PbSc3Te6 (space group #12)
functional: PBEsol
ΔEf: -0.9 eV/atom

Be2(BO3)(OH)·H2O (space group #1)
functional: r2SCAN, static, by perturbation theory
max. static d_eff (all polarizations parallel): 1.33 pm/V
powder-averaged static SHG coefficient: 0.65 pm/V

Tl2MgSe2 (space group #166)
functional: rev-vdW-DF2
ΔEf: -0.7 eV/atom

Zn2Si5O12 (1 0 0) (space group #4)
functional: r2SCAN
IP: 6.7 eV